{"formula": "the reaction cyclo[C(CHCH2)CHCH(O)CHCHCH]* + O* → cyclo[C(CCH2)CHCH(O)CHCHCH]* + OH* on Mo(111)", "xc": "RPBE//rev-vdW-DF2", "E_TS − E_IS, with the reactants adsorbed separately as the initial state [eV]": 0.96}
{"formula": "reaction CH3N(CH2)NH2* + O* → CH3N(CH)NH2* + OH* on the Ru(0001) surface", "xc": "rev-vdW-DF2", "remark": "this method missed its lab check", "E_TS − E_IS, with the reactants adsorbed separately as the initial state [eV]": 1.56}